Calculated properties

Crystal & Space group & Theory & Density of states within about 0.2 eV of the Fermi level [states/eV per atom] \\
\hline
CaZr2Pt2 & I4/mmm & DFT (LDA) & 0.510 \\